| Formula | Symmetry | System | Theory | Result |
|---|---|---|---|---|
| Ca3InO | P63/mmc | (11-20) surface, 10.2 Å film | HISS | theoretical Eg 0.00 eV |
| SnGe2Te3 | P3m1 | - | TASK | theoretical Eg 0.69 eV |
| In3AlN2As2 | Cm, #8 | - | r2SCAN | D(E) averaged from about 0.4 eV below to about 0.4 eV above EF 0.114 states/eV per atom |
| Cs2SnPbBr6 | P4/m | - | MACE-MPA-0 (machine-learned potential) | volume 41.5 Å3/atom |